Computed values

| Crystal | Symmetry | Case | Functional | Remark | Terrace-to-step segregation energy (lowest-energy site on each, positive for enrichment at steps) [eV] | ΔE_step per unit step length (Sb, terrace → step) [meV/Å] | log₁₀ of the step/terrace Boltzmann population ratio per site at 25 °C (lowest-energy site of each, dilute limit) | log₁₀ of the step/terrace Boltzmann population ratio per site at 200 °C (lowest-energy site of each, dilute limit) | log₁₀ of the step/terrace Boltzmann population ratio per site at 400 °C (lowest-energy site of each, dilute limit) |
|---|---|---|---|---|---|---|---|---|---|
| Cu | Fm-3m | antimony as a solute on the (111) face, stepped (557) without reconstruction, close-packed A step with fourfold microfacet, 12.4 Å terrace width, 7.6 Å of step per Sb | RPBE on rescaled PBEsol geometries | the same calculation in r2SCAN+rVV10 missed its lab check | 0.37 | -47 | 6.2 | 3.9 | 2.8 |